Simulation summary

r2SCAN predicts that ScHf5Ir6 [Immm] has a volume of 17.2 Å³ per atom.